{"formula": "SrPd3Ga5", "sg": "Cmcm", "xc": "r²SCAN", "resistivity times mean free path along worst axis [×10⁻¹⁶ Ω m²]": 39.7}
{"formula": "KP3O8", "sg": "P-3", "xc": "r²SCAN", "energy above hull [meV/atom]": 11, "cohesive energy [eV/atom]": 5.06, "density [g/cm³]": 2.90}
{"formula": "La2MgZrO", "sg": "P4/mmm", "xc": "r²SCAN", "interband ε2 (3 eV)": 9.1, "interband ε2 (5 eV)": 3.3}
{"formula": "CaAu4As", "sg": "F-43m", "xc": "r²SCAN", "interband ε2 (3 eV)": 17, "interband ε2 (5 eV)": 8.7}
{"formula": "GdPdSbO6", "sg": "P312", "xc": "r²SCAN", "site moments (Gd) [μB]": 6.87}
{"formula": "Cu2HgI3Cl", "sg": "Cm", "xc": "r2SCAN+rVV10", "mean Bader charge (Cu) [e]": 0.46, "mean Bader charge (Hg) [e]": 0.48, "mean Bader charge (I) [e]": -0.27, "mean Bader charge (Cl) [e]": -0.61}
{"formula": "Ag5F8", "sg": "C2/m", "xc": "r²SCAN", "states at the Fermi level per eV per atom of its element (Ag 4d)": 0.35, "states at the Fermi level per eV per atom of its element (F 2p)": 0.14}
{"formula": "PuAl3", "sg": "R-3m", "xc": "r²SCAN", "sizes of spin moments (with spin-orbit coupling, Pu) [μB]": 4.68}
{"formula": "KCu2NbSe4", "sg": "Ama2", "xc": "r2SCAN+rVV10", "shear modulus [GPa]": 12.5, "Young's modulus [GPa]": 32.5, "Poisson ratio": 0.30, "density [g/cm³]": 4.72, "hydrostatic bulk modulus [GPa]": 26.3, "universal anisotropy index": 1.2}
{"formula": "C9H10ClN3O", "sg": "P-1", "xc": "r2SCAN+rVV10", "quadrupole coupling size (Cl) [MHz]": 66.4, "highest NQR line (Cl) [MHz]": 33.3}
{"formula": "Sc2RuCu", "sg": "Fm-3m", "xc": "r²SCAN", "plasma frequency [eV]": 5.43, "rms Fermi velocity [×10⁵ m/s]": 5.79, "resistivity times mean free path [×10⁻¹⁶ Ω m²]": 9.89}
{"formula": "MoCrCo", "sg": "Imma", "xc": "r²SCAN", "formation energy [eV per atom]": 0.17}
{"formula": "Sr2CuTaO6", "sg": "C2/m", "xc": "r²SCAN", "electron density of states mass [m_e]": 2.2, "effective density of conduction states at 300 K [per cm³]": 8e+19, "distance to the next conduction band [eV]": 4.08, "hole mass [m_e]": 1.3, "hole density of states mass [m_e]": 4.6, "effective density of valence states at 300 K [per cm³]": 2.5e+20}
{"formula": "KThO(AsO4)", "sg": "C2/c", "xc": "r2SCAN + spin-orbit coupling", "r2SCAN gap with the coupling [eV]": 3.41}
{"formula": "Hf2CrB6", "sg": "P6/mmm", "xc": "r²SCAN", "unscreened plasma energy of free electrons [eV]": 3.41, "least unscreened plasma energy over polarisations [eV]": 3.35, "lowest plasmon [eV]": 22.15, "sunlight absorbed by an opaque piece [%]": 47, "daylight through a 10 nm film [%]": 29, "width of hyperbolic range [eV]": 0.00}
{"formula": "Ra2LaPtO6", "sg": "Fm-3m", "xc": "r²SCAN", "reflectance (450 nm) [%]": 14, "reflectance (550 nm) [%]": 13, "reflectance (633 nm) [%]": 11, "reflectance (650 nm) [%]": 10}
{"formula": "Y4ScIn5", "sg": "P4/mmm", "xc": "r²SCAN", "width of hyperbolic range [eV]": 0.00, "mean interband ε2 from 800 to 2500 nm": 34}
{"formula": "La2Ni4PtGe3", "sg": "P-4m2", "xc": "r²SCAN", "nearest neighbours (Ni–Ge) [Å]": 2.38, "nearest neighbours (Ni–Pt) [Å]": 2.49, "nearest neighbours (La–Ni) [Å]": 3.15}
{"formula": "C12H10CdN6O3", "sg": "P-1", "xc": "r2SCAN+rVV10 shifted to the HSE06 gap", "refractive index at long wavelengths": 1.81, "electronic permittivity": 3.28, "refractive index at 589 nm": 1.87, "birefringence at long wavelengths": 0.297, "birefringence at 589 nm": 0.358, "Abbe number": 19}
{"formula": "Ti3Ga7", "sg": "C2/m", "xc": "r²SCAN", "mean Bader charge (Ti) [e]": 1.13, "mean Bader charge (Ga) [e]": -0.49}
{"formula": "Cu4HfSe4", "sg": "I-42m", "xc": "r²SCAN", "mean Bader basin volume (Cu) [Å³]": 15.3, "mean Bader basin volume (Hf) [Å³]": 13.8, "mean Bader basin volume (Se) [Å³]": 27.8}
{"formula": "YMgGa", "sg": "P6_3/mmc", "xc": "r²SCAN", "absorption of a small sphere in water (400 to 700 nm) [μm²/μm³]": 11, "absorption of a small sphere in water (700 to 1350 nm) [μm²/μm³]": 3.7}
{"formula": "Cu6GaAl3", "sg": "P2_1/m", "xc": "r²SCAN", "volume [Å³ per atom]": 12.6}
{"formula": "AgPS3", "sg": "P4_2/mnm", "xc": "r2SCAN+rVV10", "energy above hull [meV/atom]": 21, "cohesive energy [eV/atom]": 3.41, "density [g/cm³]": 3.35}
{"formula": "Rb3KZn2Sn2", "sg": "Pm", "case": "tin-119 Mössbauer spectra", "xc": "r²SCAN", "mean isomer shift against CaSnO3 or SnO2 [mm/s]": 1.98}
{"formula": "YScMn2Si2C", "sg": "Cm", "xc": "r²SCAN", "states at the Fermi level per eV per atom of its element (Y 4d)": 0.39, "states at the Fermi level per eV per atom of its element (Sc 3d)": 0.51, "states at the Fermi level per eV per atom of its element (Mn 3d)": 0.80, "states at the Fermi level per eV per atom of its element (Si 3p)": 0.22, "states at the Fermi level per eV per atom of its element (C 2p)": 0.088}
{"formula": "MgZn2Br6", "sg": "C2/c", "xc": "r2SCAN+rVV10", "quadrupole coupling size (Zn) [MHz]": 6.30, "highest NQR line (Zn) [MHz]": 1.88}
{"formula": "CoNi", "sg": "P-3m1", "xc": "r²SCAN", "magnetisation [T]": 1.38, "spin polarisation at Fermi level [%]": -63, "measured": "CoNi (Fm-3m): saturation moment per atom 1.2 μB (extrapolated to 0 K and infinite field, magnetic induction)"}
{"formula": "SrLa2Pd9", "sg": "R-3m", "xc": "r²SCAN", "nearest neighbours (Pd–Pd) [Å]": 2.70, "nearest neighbours (La–Pd) [Å]": 3.07, "nearest neighbours (Sr–Pd) [Å]": 3.14}
{"formula": "Sr3Al2Sn3", "sg": "Cmcm", "xc": "HSE", "computed band gap with spin-orbit coupling [eV]": 0.00}
{"formula": "Ta2BAs", "sg": "P6_3/mmc", "xc": "r²SCAN", "electrons per atom (filled shells, As 4p)": 3.6, "band centre from the Fermi level (filled shells, As 4p) [eV]": -3.93}
{"formula": "Tl2HgPdF6", "sg": "Fm-3m", "xc": "r²SCAN", "net magnetic moment [μB per atom]": 0.00}